DFT-r2SCAN predicts that a slab cut parallel to the (100) plane of H4 Ni1 Rb2 (about 9 Å thick (on the ordered crystal's own axes), with Cl for the outermost H) has an ionisation energy of 5.57 eV.
DFT-r2SCAN predicts that Cu incorporated on the Cd sublattice (site 4 of 5) in Cd5 S1 Te5 Zn1 (#156) (1 in 15) (remark: doubtful: the moment doesn't fit the electron count, so bands are partly filled on this k-mesh) has a total spin magnetic moment of the cell of 0.542 μB and a maximum spin magnetic moment on a single atom of 0.188 μB.
DFT-r2SCAN predicts that CaH4SeO6 (C2/c) has a median energy of optical transitions of 11.21 eV.
DFT-PBEsol predicts that neutral interstitial Cu in Cd1 S5 Se1 Zn5 (#146) (24-atom cell, from the pure elements) has an energy of formation of 2.59 eV.
PET-OMat-S (machine-learned potential) predicts that a neutral Sb-site vacancy (site 1 of 2) in As1 In5 Sb4 (#12) (30-atom cell, from the pure elements) has an energy of formation of 0.10 eV.
optB86b-vdW predicts that IrO2 (Pa-3) has a N(E) within ~0.4 eV of E_F of 0.622 states/eV per atom.
HISS gives a (010)-oriented Au1 Ba4 Sr1 surface (#11) (16.7 Å film) a calculated VBM–CBM gap of 0.00 eV.
SevenNet-l3i5 (machine-learned potential) gives a neutral Y-site vacancy in C1 Mg1 Sc1 Y2 (#123) (30-atom cell, from the pure elements) an energy of formation of 2.89 eV.
r2SCAN+D3(BJ) predicts that In2Ga4TeS3Se2 (Cm) has a D_calc of 4.793 g/cm^3, a ⟨d_NN⟩ of 2.443 angstrom, a lattice parameter a of 16.77 angstrom, a lattice parameter b of 3.809 angstrom, a lattice parameter c of 9.980 angstrom and a conventional unit-cell parameter β of 104.7 °.
DFT-r2SCAN gives a slab cut parallel to the (110) plane of Ca1 Co1 H6 Li1 (about 9 Å thick) a conduction band minimum below the vacuum level of 2.72 eV.
MACE-MPA-0 (machine-learned potential) predicts that Sr incorporated on the Ba sublattice in Ba1 Ca3 Ir1 (#166) (1 in 7) has a substitutional energy of -0.06 eV.
mBEEF predicts that S incorporated on the Se sublattice in In2 Se1 Te1 (#166) (1 in 7) (remark: doubtful: it includes the strain energy of another functional's geometry) has a substitutional energy of 0.07 eV.
DFT-r2SCAN gives Fe incorporated on the Ni sublattice in Al4 Co1 Ir2 Ni1 (#123) (1 in 4) a N(E) within ~0.4 eV of E_F of 0.267 states/eV per atom, a spin polarization ratio near the Fermi energy of 30.26 %, a total spin magnetic moment of the cell of 3.607 μB and a maximum spin magnetic moment on a single atom of 1.021 μB.
rev-vdW-DF2 predicts that a sheet of PtSSe (Cm) (1 layer) (remark: doubtful) has an ionisation energy of 6.51 eV.
DFT-r2SCAN gives a slab cut parallel to the (110) plane of Ag7 Pt3 (about 9 Å thick ({111} on the underlying cubic axes)) a N(E) within ~0.2 eV of E_F of 0.455 states/eV per atom.
DFT-HSE06 gives neutral interstitial H in Cl1 Cu6 In1 O8 (#225) (32-atom cell) a N(E) within ~0.4 eV of E_F of 0.337 states/eV per atom.
LAK predicts that Mg1 Sc2 Sn2 (#127) has a ΔH_f of -0.40 eV atom⁻¹.
DFT-HSE06 gives a (11-20)-oriented Al1 Co1 Rh2 surface (#156) (4.0 Å film) a vacuum work function of 4.35 eV.
DFT-PBEsol gives Ge3 Ta5 Ti1 (#146) (remark: doubtful) a lattice parameter c of 17.20 angstrom.
DFT (LDA) predicts that a neutral Sb interstitial in La5PSb4 (I4/mmm) (30-atom cell, from the pure elements) (remark: doubtful: it includes the strain energy of another functional's geometry) has an energy of formation of 2.18 eV.
PET-OMat-S (machine-learned potential) gives Co1 Si31 (#1) (middle pair) (remark: doubtful: a label or description may not fit the structure that was computed) a defect–defect interaction energy (negative if attractive) of 0.197 eV.
rVV10 gives a sheet of Hf2Sn2PtSe10 (Cm) (2 layers) an energy of cleavage of 0.41 J/m2.
MACE-MPA-0 (machine-learned potential) predicts that Re incorporated on the W sublattice in Al5 W1 (#182) (1 in 6) has a substitutional energy of -0.36 eV.
DFT-r2SCAN predicts that a (010)-oriented O6 Sr1 W2 surface (#12) (4.4 Å film) has a calculated minimum vertical band gap of 3.190 eV.
Experimentally, Al1 Ni1 (β, Pm-3m) has a formation enthalpy of -118.5 kJ/mol. DFT-PBEsol predicts that Al1 Ni1 (#156) has a ΔH_f of -0.27 eV atom⁻¹.
DFT-PBEsol gives a (001)-oriented Ir1 P1 Zr2 surface (#11) (7.1 Å film) a N(E) within ~0.2 eV of E_F of 0.459 states/eV per atom.
DFT-PBEsol predicts that neutral Te on the Hg site (site 2 of 2) in Hg3 Mg1 Te4 (#31) (32-atom cell, from the pure elements) has an energy of formation of 1.54 eV.
DFT-HSE06 predicts that Cl incorporated on the Br sublattice (5-fold site) in Br4 Fe1 Na2 (#65) (6.25% Cl) has a calculated largest gap near E_F of 3.903 eV, a calculated HOMO-LUMO gap of 3.903 eV, a total spin magnetic moment of the cell of 16 μB and a maximum spin magnetic moment on a single atom of 3.710 μB.
SG4 predicts that the (100) surface of α-V2O5 (Pmmn) (3.5 Å film) has an ionisation energy of 7.54 eV.
r2SCAN+rVV10 predicts that Ir incorporated on the Ga sublattice in full-Heusler FeCo2Ga (1 in 8) has a N(E) within ~0.4 eV of E_F of 0.341 states/eV per atom, a spin polarization ratio near the Fermi energy of -0.12 %, a total spin magnetic moment of the cell of 46.01 μB and a maximum spin magnetic moment on a single atom of 3.025 μB.
DFT-PBEsol gives N incorporated on the O sublattice (site 2 of 3) in K1 La1 O6 Ti2 (#123) (4.17% N) (remark: doubtful: the cell isn't fully relaxed) a total spin magnetic moment of the cell of 1 μB and a maximum spin magnetic moment on a single atom of 0.394 μB.
PBEsol+DMFT predicts that Nb1 O1 (#221) has a maximum PM-phase persistent d-shell moment of 0.099 μB and a largest instantaneous d-shell magnetic moment of 1.581 μB.